First-principles data

Crystal; Symmetry; Case; lab value; Functional; Remark; Result
Ru2Ge; P63/mmc, no. 194; at 4.5 GPa; -; PBEsol; -; "density of states within about 0.2 eV of the Fermi level 1.366 states/eV per atom; spin polarisation near the Fermi level -28.59 %; largest spin moment on one atom 0.469 μB"
BiSe3; R3m, no. 160; -; -; PBE+D3(BJ); -; "density of states within about 0.2 eV of the Fermi level 0.704 states/eV per atom; mean Fermi velocity 6.169 10⁵ m/s"
Au2Bi2PNCl2; R3m, no. 160; at 4.5 GPa; -; r²SCAN; -; density of states within about 0.2 eV of the Fermi level 0.273 states/eV per atom
ReSTe; R3m, no. 160; -; -; r2SCAN+D3(BJ); -; "density of states within about 0.2 eV of the Fermi level 0.754 states/eV per atom; mean Fermi velocity 3.105 10⁵ m/s"
NbV; Pm-3m, no. 221; on the lattice of NbW; -; PBE+SOC; -; "density of states within about 0.2 eV of the Fermi level 2.017 states/eV per atom; mean Fermi velocity 3.646 10⁵ m/s"
NbSiC2; P3m1, no. 156; -; -; r²SCAN; -; density of states within about 0.2 eV of the Fermi level 0.205 states/eV per atom
Ta2S5; I4/mmm, no. 139; -; -; PBE; -; density of states within about 0.2 eV of the Fermi level 0.435 states/eV per atom
CoFe; Cmmm, no. 65; -3% biaxial strain in the (001) plane; unstrained CoFe (Pm-3m): ordered moment = 2.8 μB (for Fe, ordered alloy, approximate, neutron diffraction and magnetization); PBE; -; "density of states within about 0.2 eV of the Fermi level 0.891 states/eV per atom; spin polarisation near the Fermi level -60.11 %; largest spin moment on one atom 2.546 μB; energy relative to the unstrained cell 26.71 meV/atom; mean in-plane stress, positive in tension -13.03 GPa"
La2ScTiO6; P4/mmm; on the lattice of La2ScAlO6; -; PBE; -; density of states within about 0.2 eV of the Fermi level 0.458 states/eV per atom
Co3NiGe4; R3, no. 146; +1.6% biaxial strain in the (0001) plane, other dimensions held; -; r²SCAN; doubtful: the k-mesh, or the interpolation on it, may be too coarse; density of states within about 0.2 eV of the Fermi level 0.429 states/eV per atom
PbSi4C3Ge2; R3m, no. 160; -; -; rev-vdW-DF2; -; density of states within about 0.2 eV of the Fermi level 0.137 states/eV per atom
NbMoSSe3; P3m1, no. 156; -; -; GFN1-xTB (tight binding); -; density of states within about 0.2 eV of the Fermi level 0.825 states/eV per atom
Ti2NbN3; Immm, no. 71; -; -; vdW-DF-cx; -; density of states within about 0.2 eV of the Fermi level 0.422 states/eV per atom
HfZrSi2; Cmmm, no. 65; on the lattice of HfTiSi2; -; PBE; -; density of states within about 0.2 eV of the Fermi level 0.400 states/eV per atom
NbP; P63/mmc; -; -; PBE; -; density of states within about 0.2 eV of the Fermi level 0.439 states/eV per atom
PdNiSi2; Pmn21, no. 31; -2.4% biaxial strain in the (010) plane; -; PBEsol; -; "density of states within about 0.2 eV of the Fermi level 0.294 states/eV per atom; energy relative to the unstrained cell 12.73 meV/atom; mean in-plane stress, positive in tension -5.930 GPa"
NbPtSe4; P2/m; at 4 GPa; -; GFN1-xTB (tight binding); -; density of states within about 0.2 eV of the Fermi level 1.055 states/eV per atom
regular Heusler Fe2CoGa; -; -; -; r²SCAN; -; "density of states within about 0.2 eV of the Fermi level 0.686 states/eV per atom; mean Fermi velocity 4.238 10⁵ m/s; spin polarisation near the Fermi level -56.48 %; largest spin moment on one atom 2.725 μB"
hcp titanium; -; -; -; r²SCAN; -; "density of states within about 0.2 eV of the Fermi level 0.836 states/eV per atom; mean Fermi velocity 3.344 10⁵ m/s"
GeAl; Cmmm, no. 65; -; -; optB86b-vdW; -; "density of states within about 0.2 eV of the Fermi level 0.452 states/eV per atom; mean Fermi velocity 13.40 10⁵ m/s"
Ag3Au; Pm-3m, no. 221; on the lattice of Ag3In; -; r²SCAN; -; density of states within about 0.2 eV of the Fermi level 0.277 states/eV per atom
HfWN2; P-6m2, no. 187; -; -; LDA; -; "density of states within about 0.2 eV of the Fermi level 0.410 states/eV per atom; mean Fermi velocity 6.075 10⁵ m/s"
Hf2ZrC2N; P-3m1; on the lattice of Hf2TaC2N; -; WC; -; density of states within about 0.2 eV of the Fermi level 0.162 states/eV per atom
Nb4PtZn; C2/m, no. 12; -; -; PBEsol; -; density of states within about 0.2 eV of the Fermi level 0.837 states/eV per atom
In3GaS4; Cmmm, no. 65; -; -; r²SCAN; -; density of states within about 0.2 eV of the Fermi level 0.303 states/eV per atom
In3Ga2N2As3; R3m, no. 160; -; -; PBE; -; density of states within about 0.2 eV of the Fermi level 0.164 states/eV per atom
Ge2Ga2S5; P-3m1, no. 164; -; -; LDA; -; "density of states within about 0.2 eV of the Fermi level 0.134 states/eV per atom; elastic constant C11 76.56 GPa; elastic constant C12 97.41 GPa; elastic constant C13 29.87 GPa; elastic constant C33 65.68 GPa; elastic constant C44 2.58 GPa"
CaLaAg4Ge4; C2/m; -; -; PBE; -; density of states within about 0.2 eV of the Fermi level 0.315 states/eV per atom
Cd3BiNAs2; P-6m2, no. 187; at 1.5 GPa; -; PW91; -; density of states within about 0.2 eV of the Fermi level 0.221 states/eV per atom
Pt3Zn3Sn2; R3m; -; -; PW91; -; density of states within about 0.2 eV of the Fermi level 0.303 states/eV per atom
Ta3NbRu4; I4/mmm; +3.6% uniaxial strain along [001]; -; LDA; -; density of states within about 0.2 eV of the Fermi level 0.867 states/eV per atom
WMo3N4; P2/m, no. 10; +1% uniaxial strain along [010]; -; PBE; -; density of states within about 0.2 eV of the Fermi level 0.429 states/eV per atom